First-principles data

hexagonal La2O3(0001) with 11.6 HF nm⁻² adsorbed on the initially clean surface (1.20 nm² cell) was studied in r2SCAN+rVV10 (remark: a rebuilt layer, which a real surface needn't reach; from a provisional projection), where its ⟨ICOHP⟩ of intact La–O back bonds, before modification, surface La sites taking up 3 added F equals -3.49 eV and its mean ICOHP of the intact La–O back bonds after modification, for surface La bonded to 3 added F equals -3.43 eV.